crystal  system  functional  remark  initial-state Ga 1s binding-energy shift (relative to its element's mean in the defect-free film) [eV]  initial-state Ga 1s binding-energy shift (relative to the same atom without the defect) [eV]
amorphous InGaZnO4  Ga atom (bonded to 4 O; 3.63 Å from the defect) at an O vacancy (charge +2; the missing O was bonded to 1 In, 1 Ga and 2 Zn; nearest metals Zn at 1.9 Å, Ga at 2.4 Å, Zn at 2.5 Å, In at 2.6 Å and Ga at 3.4 Å)  r2SCAN  not checked against measurements; a learned potential made the glass; includes a lasting rearrangement of the glass; without the cell's charged background, about 0.2 eV higher per unit of positive charge; with the core hole its sign may differ  0.03  -0.08